Computed values

r²SCAN+rVV10 run on isolated slab of 5 cation layers cleaved from bulk Fm-3m fluorite CeO2 parallel to (111), H2O uptake: 5 per 51 Å² per face (remark: not checked against measurements) finished: surface stress f along the 7.67 Å cell axis (f > 0 for tension) = 0.41 N/m, in-plane surface stress normal to the 7.67 Å lattice vector (positive = tensile) = 0.58 N/m, surface shear stress magnitude along the 7.67 Å cell vector = 0.16 N/m